amorphous In-Ga-Zn oxide (In:Ga:Zn = 3:1:2), O atom (neighbours Ga at 1.91 Å (which has 4 O), In at 2.14 Å (5 O), In at 2.14 Å (5 O); 2.58 Å from the defect) at an O vacancy (charge +2; the missing O was bonded to 3 In; nearest metals In at 2.1 Å, In at 2.2 Å, In at 2.6 Å, In at 2.7 Å and Zn at 3.6 Å), 1 eV broadening, energy scale calibrated to ZnO's measured peak | r²SCAN with a full core hole (remark: not checked against measurements; a learned potential made the glass) | O K-edge XANES peak height (absolute cross section, peak 1 of 3): 1.32 Mb | O K-edge XANES peak height (absolute cross section, 2nd of 3 peaks): 0.71 Mb | O K-edge NEXAFS cross section at the 3rd of 3 maxima: 0.49 Mb
amorphous In-Ga-Zn oxide (In:Ga:Zn = 10:1:1), O atom (neighbours Zn at 1.94 Å (which has 4 O), Ga at 1.99 Å (5 O), In at 2.19 Å (6 O), In at 2.37 Å (6 O); 1.52 Å from the defect) at an O vacancy (charge +2; the missing O was bonded to 3 In and 1 Zn; nearest metals Zn at 2.1 Å, In at 2.2 Å, In at 2.3 Å, In at 2.3 Å and Ga at 3.4 Å), 1 eV broadening, energy scale calibrated to ZnO's measured peak | LAK with a full core hole on r²SCAN geometries (remark: not checked against measurements; a learned potential made the glass) | O K-edge XANES peak height (absolute cross section, peak 1 of 2): 1.45 Mb | O K-edge XANES peak height (absolute cross section, 2nd of 2 peaks): 0.62 Mb
glassy InGaZnO4, O atom (of a hydroxyl; neighbours Ga at 1.88 Å (which has 4 O), Zn at 2.10 Å (5 O), Zn at 2.23 Å (5 O); H at 0.973 Å; 0.97 Å from the defect) at interstitial H (charge +1; as a hydroxyl; nearest metals Ga at 2.4 Å, Zn at 2.5 Å, Zn at 2.7 Å, Zn at 2.8 Å and Ga at 2.9 Å), 1 eV broadening, energy scale calibrated to ZnO's measured peak | r²SCAN with a full core hole (remark: not checked against measurements; a learned potential made the glass; includes a lasting rearrangement of the glass) | O K-edge XANES peak height (absolute cross section, peak 1 of 2): 1.95 Mb | O K-edge XANES peak height (absolute cross section, 2nd of 2 peaks): 0.66 Mb
amorphous In-Ga oxide (In:Ga = 1:1), O atom (neighbours Ga at 1.82 Å (which has 5 O), In at 2.04 Å (6 O), In at 2.13 Å (6 O)), defect-free, quenched sample 2, rearranged to a lower form, 1 eV broadening, energy scale calibrated to ZnO's measured peak | LAK with a full core hole on r²SCAN geometries (remark: not checked against measurements; a learned potential made the glass) | O K-edge XANES peak height (absolute cross section, peak 1 of 3): 0.92 Mb | O K-edge XANES peak height (absolute cross section, 2nd of 3 peaks): 1.01 Mb | O K-edge NEXAFS cross section at the 3rd of 3 maxima: 0.41 Mb